[HSE06] Si vacancy near the SiO₂/4H-SiC(11̄00) interface, 3.7 Å into the 4H-SiC from interface 1, at a site bonded to 4 C (remark: one site in one model; shallow levels aren't counted; the defect moves or rebonds away from this site): stable charge with the Fermi level at the VBM of 4H-SiC = 2 e, stable charge with the Fermi level at the CBM of 4H-SiC = -3 e